Computed values

r2SCAN meta-GGA run on Cr-Pd-Ag compound CrPd9Ag2 (P4/mmm), point defect Ti_Cr, 1/4 substitution (remark: not the ground state; doubtful) finished: net spin moment of the cell = 2.373 μB
r2SCAN meta-GGA run on Ag-In-Sn compound AgInSn3 (C2/m), (001) surface, slab thickness = 11.6 Å finished: density of states within about 0.2 eV of the Fermi level = 0.377 states/eV per atom